Simulation summary

With GGA-PBEsol, we obtain for Ta3V2TiGe3 (space group Amm2, #38) (+6.75% shear deformation between [001] and [100]) a DOS near EF (about ±0.2 eV) of 0.933 states/eV per atom, a spin polarisation in the vicinity of the Fermi level of 14.31 %, a largest on-site spin moment of 0.706 Bohr magnetons, an energy relative to the unstrained structure of 27.17 meV/atom and a stress in shear of 8.219 GPa. Calculations on Sn2InPd3 (space group P-6m2, #187) with HSE yield a DOS near EF (about ±0.2 eV) of 0.300 states/eV per atom.